Calculated properties

With HSE06+D3, we obtain for F in Fmmm (at 2 GPa) (remark: doubtful: two programs disagree under rVV10) a longest distance from F to its first shell of neighbours of 1.388 Å and a change in volume of -17.38 %.